Calculated properties

When ZrHf2Se3S3 (space group Cm) is calculated with DFT-PBEsol (remark: doubtful: it includes the strain energy of another functional's geometry), the enthalpy of mixing ΔH_mix from the P-31m end members ZrHf₂Se₆ and ZrHf₂S₆ is 0.472 meV/atom.